Computed values

Task: estimate the PET-MAD-S 1.6 (machine-learned potential) result for Li5TaO5 (C2/m, #12) (uniaxially strained by +1.6% along [100]).
Answer: energy relative to the unstrained structure 1.185 meV per atom and longitudinal stress in uniaxial tension (+) or compression (−) 2.439 GPa